hexagonal SiC (P63mc), interstitial C at the C core of the Frank partial of vacancy type, polytype 4H, Burgers vector b = 1/4[0001], line sense ⟨11-20⟩, fault lying in (0001), best core structure located, defects 12.3 Å apart along the core | HSE06 on r2SCAN geometries (remark: not checked against measurements) | transition level above the bulk valence band (0/-1, in the bulk): 2.53 eV | transition level above the bulk valence band (-1/-2, in the bulk): 2.74 eV